First-principles data

Q: What does transition-state theory with Eckart tunneling on r2SCAN-D4//ωB97X-D3(BJ) give for the gas-phase abstraction Ru(CH2CHCHCH2)(PhEt) + CH3 → Ru(cyclo[C(CH2CH2)CHCHCHCHCH])(CH2CHCHCH2) + CH4 (PhEt: ethylbenzene) (remark: not checked against measurements)?
A: The log₁₀ of the rate coefficient in cm³ molecule⁻¹ s⁻¹ at 100 °C in the high-pressure limit is -19.1, the log₁₀ of the rate coefficient in cm³ molecule⁻¹ s⁻¹ at 200 °C in the high-pressure limit is -18.1, the log₁₀ of the rate coefficient in cm³ molecule⁻¹ s⁻¹ at 300 °C in the high-pressure limit is -17.4 and the log₁₀ of the rate coefficient in cm³ molecule⁻¹ s⁻¹ at 400 °C in the high-pressure limit is -16.8.

Task: estimate the r2SCAN+rVV10//rev-vdW-DF2 result for the reaction MoO(NH2)(OH)* → MoO(H2O)(NH)* on Mo/N-terminated β-Mo2N(001) (remark: the same calculation in rev-vdW-DF2 missed its lab check).
Answer: activation energy (Ea) relative to the adsorbed reactant state 1.40 eV

Task: estimate the PBEsol result for scandium-doped TiO2 anatase (2 Sc in place of titanium and 1 vacant oxygen site in 12 formula units) (stress-free P1 structure, lowest-energy arrangement identified, parent anatase axes, a ≤ b) (remark: not checked against measurements).
Answer: cell parameter a 3.761 angstrom, unit cell parameter b 3.869 angstrom, cell length c 9.812 angstrom, V_cell/Z 35.68 Å3 and maximum lattice angle deviation from 90° 1.0 deg

Task: estimate the rev-vdW-DF2//r2SCAN+rVV10 result for (benzene)(1,3-cyclohexadiene)ruthenium adsorbed on a full inhibitor layer of acetic acid (bound by AcOH → C2H3O2* + ½ H2; 7.6 per nm²) on clean Ru(0001) surface (A = 1.57 nm² per cell) (remark: not checked against measurements).
Answer: molecular adsorption energy (negative if bound) -0.35 eV